{"compound": "Rb2YbCdAs2", "space_group": "P-4m2", "method": "r²SCAN+rVV10", "electric field gradient V_zz at As [×10²¹ V/m²]": -16.3, "As-site field-gradient asymmetry parameter": 0.82, "As quadrupolar coupling constant C_Q (absolute value) [MHz]": 123, "highest nuclear quadrupole resonance frequency of arsenic [MHz]": 67.8}
{"compound": "RuBrF3", "space_group": "Cmmm", "method": "r²SCAN+rVV10", "electric field gradient V_zz at Ru [×10²¹ V/m²]": 2.84, "Ru-site field-gradient asymmetry parameter": 0.32, "Ru quadrupolar coupling constant C_Q (absolute value) [MHz]": 31.6, "highest nuclear quadrupole resonance frequency of ruthenium [MHz]": 9.28, "electric field gradient V_zz at Br [×10²¹ V/m²]": -38.0, "Br-site field-gradient asymmetry parameter": 0.35}
{"compound": "CaMo2O2(PO4)2", "space_group": "C2/c", "method": "r²SCAN+U", "electric field gradient V_zz at Ca [×10²¹ V/m²]": 1.27, "Ca-site field-gradient asymmetry parameter": 0.70, "Ca quadrupolar coupling constant C_Q (absolute value) [MHz]": 1.25, "highest nuclear quadrupole resonance frequency of calcium [MHz]": 0.254, "electric field gradient V_zz at P [×10²¹ V/m²]": -1.06, "P-site field-gradient asymmetry parameter": 0.95}
{"compound": "Ba4In2Am2O11", "space_group": "Amm2", "method": "r2SCAN", "electric field gradient V_zz at In [×10²¹ V/m²]": -9.20, "In-site field-gradient asymmetry parameter": 0.67, "In quadrupolar coupling constant C_Q (absolute value) [MHz]": 172, "highest nuclear quadrupole resonance frequency of indium [MHz]": 27.6}
{"compound": "Rb3GePSe7", "space_group": "P-1", "method": "r²SCAN+rVV10", "electric field gradient V_zz at Ge [×10²¹ V/m²]": -6.82, "Ge-site field-gradient asymmetry parameter": 0.47, "Ge quadrupolar coupling constant C_Q (absolute value) [MHz]": 32.3, "highest nuclear quadrupole resonance frequency of germanium [MHz]": 5.29, "electric field gradient V_zz at P [×10²¹ V/m²]": 2.85, "P-site field-gradient asymmetry parameter": 0.47}
{"compound": "CsRbFeBr4", "space_group": "P-1", "method": "r²SCAN+U+rVV10", "electric field gradient V_zz at Cs [×10²¹ V/m²]": 2.51, "Cs-site field-gradient asymmetry parameter": 0.63, "Cs quadrupolar coupling constant C_Q (absolute value) [MHz]": 0.208, "highest nuclear quadrupole resonance frequency of cesium [MHz]": 0.043, "electric field gradient V_zz at Rb [×10²¹ V/m²]": -2.68, "Rb-site field-gradient asymmetry parameter": 0.95}
{"compound": "Cs3Zn2PaO6", "space_group": "P-3m1", "method": "r2SCAN", "electric field gradient V_zz at Zn [×10²¹ V/m²]": 22.7, "Zn-site field-gradient asymmetry parameter": 0.00, "Zn quadrupolar coupling constant C_Q (absolute value) [MHz]": 66.8, "highest nuclear quadrupole resonance frequency of zinc [MHz]": 20.1, "electric field gradient V_zz at Pa [×10²¹ V/m²]": -11.4, "Pa-site field-gradient asymmetry parameter": 0.00}